First-principles data

Crystal & Symmetry & Case & Functional & Remark & Surface energy [J m⁻²] \\
\hline
Pd2Ni3 & C2/m & (001) surface, 5.5 Å film & DFT-PBEsol & doubtful: it includes the strain energy of another functional's geometry & 2.48 \\